DFT results

ruthenium aluminide (RuAl) [Pm-3m], free-standing (110) slab, 0.63 nm thick,, 3 atomic layers thick, top surface covered by an ordered chlorine overlayer at 7.9 atoms nm⁻² by DFT (r2SCAN) (remark: not checked against measurements; magnetic here, unlike the bulk, perhaps spuriously; the adsorbed atoms are so close that they probably repel and overlap) -> surface binding energy per adsorbed Cl atom with respect to ½ Cl2 (negative if favourable, not ZPE-corrected) -2.11 eV
iridium (Ir) [Fm-3m], free-standing (100) slab, 1.16 nm thick,, 6 atomic layers thick, top surface covered by an ordered chlorine overlayer at 6.7 atoms nm⁻² by DFT (r2SCAN) (remark: not checked against measurements) -> surface binding energy per adsorbed Cl atom with respect to ½ Cl2 (negative if favourable, not ZPE-corrected) -2.09 eV
Al3Sc [Pm-3m], free-standing 0.71 nm thick (111) film, 3 atomic layers, with 3.5 Cl atoms/nm² adsorbed in an ordered layer on the top face by DFT (r2SCAN) (remark: not checked against measurements) -> surface binding energy per adsorbed Cl atom with respect to ½ Cl2 (negative if favourable, not ZPE-corrected) -2.65 eV